First-principles data

tetragonal In<sub>2</sub>Cs<sub>2</sub>Sb<sub>2</sub>I in No. 139, (107) surface plane by r²SCAN+rVV10 => surface energy 0.28 J/m²
FeRh15O24 in Pc by r²SCAN+U with the gap of HSE06, with independent particles => film extinction coefficient at 365 nm 1.93, index of refraction of the film at 365 nm 4.09
trigonal Si<sub>6</sub>As<sub>8</sub>Se<sub>3</sub> in No. 157 by HSE06 hybrid DFT => minimum direct CB1–CB2 splitting near the CBM (HSE06, up to 5 eV) 0.01 eV, HSE06-calculated limited DOS effective mass of electrons 1.88 m₀
K4ZnSeS2 in P-1 by HSE06 hybrid DFT => calculated band gap 3.00 eV
rhombohedral Be<sub>4</sub>HgTe<sub>4</sub> in No. 160 by r2SCAN meta-GGA => magnetic moment 0.00 μB/atom
orthorhombic AuMnBiO<sub>5</sub> in No. 55 by r²SCAN+U => maximum local magnetic moment 2.52 μB, magnetisation μ<sub>0M</sub> 0.00 T, FM stabilisation energy against the most favourable competing order -1 meV per magnetic atom
rhombohedral Zr<sub>3</sub>Li<sub>2</sub>N<sub>4</sub> in No. 166, spin-orbit: if heavy by anisotropic Eliashberg theory in r²SCAN => anisotropic Eliashberg T<sub>c</sub> (r2SCAN, with any spin-orbit correction) 18.9 K
rhombohedral GaSiTe in No. 166 by r²SCAN+rVV10 => calculated Kane energy at the minimum direct band gap 0.31 eV